Simulation summary

Compound & Space group & Functional & ΔHf [eV per atom] \\
\hline
In4Al3P4Bi3 & R3m, No. 160 & DFT (r2SCAN) & -0.2 \\
BaIn6Sn2 & P4/mmm & DFT (r2SCAN) & -0.2 \\
ordered Hg0.5Cd0.5S0.75Te0.25 & P4mm, No. 99 & TPSS & -0.2 \\
TaPt3Se8 & C2/m, No. 12 & HSE06+D3(BJ) & -0.5 \\